substitutional Al on the Cu sublattice at the (211) twin boundary in θ-CuAl$_2$, one antisite atom per 0.74 nm², at an Cu site 0.5 Å from the boundary plane by DFT-r2SCAN (remark: not checked against measurements) → bulk-to-segregation-site energy difference for the solute, substitutional in bulk CuAl$_2$ as reference (negative = exothermic segregation) 0.04 eV